{"compound": "TaWSe4", "space_group": "P-6m2, No. 187", "method": "LDA", "density of electronic states g(E) within roughly 0.2 eV on either side of the Fermi level [states/eV per atom]": 0.438}
{"compound": "YP", "space_group": "Fm-3m, No. 225", "method": "WC", "density of electronic states g(E) within roughly 0.2 eV on either side of the Fermi level [states/eV per atom]": 0.113}
{"compound": "InBSeF4", "space_group": "F-43m, No. 216", "method": "LAK", "remark": "doubtful", "density of electronic states g(E) within roughly 0.2 eV on either side of the Fermi level [states/eV per atom]": 0.051}
{"compound": "Zr2S2SeTe", "space_group": "P3m1, No. 156", "method": "PBE+D3(BJ)", "density of electronic states g(E) within roughly 0.2 eV on either side of the Fermi level [states/eV per atom]": 0.526}
{"compound": "ScNbSn4", "space_group": "I422, No. 97", "method": "r2SCAN+rVV10", "density of electronic states g(E) within roughly 0.2 eV on either side of the Fermi level [states/eV per atom]": 0.649}
{"compound": "ZrTaCoSi2", "space_group": "I-4m2", "method": "WC", "density of electronic states g(E) within roughly 0.2 eV on either side of the Fermi level [states/eV per atom]": 0.696, "degree of spin polarisation around EF [%]": -1.89, "maximum site-projected spin moment [Bohr magnetons]": 1.121}
{"compound": "Li2Zn2InSb", "space_group": "R3m, No. 160", "method": "GGA-PBE", "density of electronic states g(E) within roughly 0.2 eV on either side of the Fermi level [states/eV per atom]": 0.278}
{"compound": "1T-FeCl2", "system": "-3% biaxial strain in the (0001) plane, other dimensions held", "method": "LDA", "density of electronic states g(E) within roughly 0.2 eV on either side of the Fermi level [states/eV per atom]": 0.713, "avg. Fermi velocity vF [10⁵ m/s]": 1.646, "degree of spin polarisation around EF [%]": -100, "maximum site-projected spin moment [Bohr magnetons]": 3.457, "expt.": "unstrained FeCl2 (rhombohedral, R-3m): ordered moment = 4.5 μB (for Fe, neutron diffraction)"}
{"compound": "Nb4CN3", "space_group": "Imm2", "system": "+3.6% uniaxial strain along [010]", "method": "GGA-PBEsol", "density of electronic states g(E) within roughly 0.2 eV on either side of the Fermi level [states/eV per atom]": 0.406, "total energy per atom referenced to zero strain [meV atom⁻¹]": 31.04, "uniaxial stress σ (positive in tension) [GPa]": 25.23}
{"compound": "cubic perovskite BaMoO3", "space_group": "Pm-3m, No. 221", "system": "-1% biaxial strain in the (110) plane", "method": "AM05", "remark": "doubtful: the k-mesh, or the interpolation on it, may be too coarse", "density of electronic states g(E) within roughly 0.2 eV on either side of the Fermi level [states/eV per atom]": 0.363}
{"compound": "HfTiCN", "space_group": "P3m1, No. 156", "system": "on the lattice of HfZrCN", "method": "PW91", "density of electronic states g(E) within roughly 0.2 eV on either side of the Fermi level [states/eV per atom]": 0.437, "avg. Fermi velocity vF [10⁵ m/s]": 3.653}
{"compound": "Ge3Sn", "space_group": "R3m, No. 160", "system": "-1.5% uniaxial strain along [11-20]", "method": "GGA-PBE", "density of electronic states g(E) within roughly 0.2 eV on either side of the Fermi level [states/eV per atom]": 0.074, "total energy per atom referenced to zero strain [meV atom⁻¹]": 1.670, "uniaxial stress σ (positive in tension) [GPa]": -1.286}
{"compound": "Hf2PtSe4Te2", "space_group": "P3m1", "method": "r2SCAN+rVV10", "density of electronic states g(E) within roughly 0.2 eV on either side of the Fermi level [states/eV per atom]": 0.147}
{"compound": "CaFeCO2", "space_group": "P4/mmm, No. 123", "system": "on the lattice of SrFeCO2", "method": "GGA-PBE", "density of electronic states g(E) within roughly 0.2 eV on either side of the Fermi level [states/eV per atom]": 0.340, "degree of spin polarisation around EF [%]": -7.04, "maximum site-projected spin moment [Bohr magnetons]": 2.201}
{"compound": "Sb3GaAs4", "space_group": "P3m1, No. 156", "system": "at 2 GPa", "method": "optB88-vdW", "density of electronic states g(E) within roughly 0.2 eV on either side of the Fermi level [states/eV per atom]": 0.280}
{"compound": "AuAg2PdIn", "space_group": "R3m, No. 160", "system": "-3.6% biaxial strain in the (0001) plane", "method": "r2SCAN+rVV10", "density of electronic states g(E) within roughly 0.2 eV on either side of the Fermi level [states/eV per atom]": 0.288}
{"compound": "TiNbRu4", "space_group": "F-43m, No. 216", "method": "LDA (VWN)", "density of electronic states g(E) within roughly 0.2 eV on either side of the Fermi level [states/eV per atom]": 1.136}
{"compound": "Pt2Pd2GeSi3", "space_group": "Pm, No. 6", "system": "-2% biaxial strain in the (001) plane", "method": "GGA-PBEsol", "density of electronic states g(E) within roughly 0.2 eV on either side of the Fermi level [states/eV per atom]": 0.258, "total energy per atom referenced to zero strain [meV atom⁻¹]": 9.553, "direction-averaged in-plane stress σip (positive for tension) [GPa]": -5.170}
{"compound": "HfZrTaNb2N5", "space_group": "Imm2, No. 44", "method": "GGA-PBE", "density of electronic states g(E) within roughly 0.2 eV on either side of the Fermi level [states/eV per atom]": 0.391}
{"compound": "WReO6", "space_group": "Fm-3m", "method": "LAK", "density of electronic states g(E) within roughly 0.2 eV on either side of the Fermi level [states/eV per atom]": 0.168}
{"compound": "HfZrC2", "space_group": "R-3m", "method": "GGA-PBE", "density of electronic states g(E) within roughly 0.2 eV on either side of the Fermi level [states/eV per atom]": 0.146}
{"compound": "Co2Si", "space_group": "P6_3/mmc, No. 194", "method": "vdW-DF-cx", "density of electronic states g(E) within roughly 0.2 eV on either side of the Fermi level [states/eV per atom]": 0.894}
{"compound": "Cd2Zn3O5", "space_group": "Immm, No. 71", "system": "at 4 GPa", "method": "optB88-vdW", "remark": "doubtful", "density of electronic states g(E) within roughly 0.2 eV on either side of the Fermi level [states/eV per atom]": 0.045}
{"compound": "Cu4CoNiSn2", "space_group": "Amm2, No. 38", "system": "+2.4% uniaxial strain along [001]", "method": "GGA-PBEsol", "density of electronic states g(E) within roughly 0.2 eV on either side of the Fermi level [states/eV per atom]": 0.582}